Computed values

Within PBEsol, CuMnRbTe₂ in I-4m2 (ε = +2.4% along [001], all other strain components zero) is found to have a magnetic moment of 1.00 μB per atom. Ag2MnSiS4 in I-42m (spins parallel) was studied in HSE06, where its magnetic moment equals 0.62 μB per atom. Al₄Co₃ in I4/mmm (-0.75% (001) biaxial strain) was studied in HSE06, where its magnetic moment equals 0.51 μB per atom. Within PBEsol+SOC, Gd2Si2O7 in C2/m is found to have a magnetic moment of 1.26 μB per atom.